Simulation summary

EuPr (P-6m2, hexagonal) / r2SCAN (remark: 4f moments left out) / total magnetic moment per atom: 0.00 μB per atom
W8ZrAl15O48 (P1, triclinic) / HSE06 (remark: the magnetic order is undecided) / total magnetic moment per atom: 0.01 μB per atom
NaBa17Cr12S36 (C2) / HSE06 (remark: the magnetic order is undecided) / total magnetic moment per atom: 0.02 μB per atom
Ti5Fe11O24 (P1, triclinic) / r2SCAN+U / total magnetic moment per atom: 0.50 μB per atom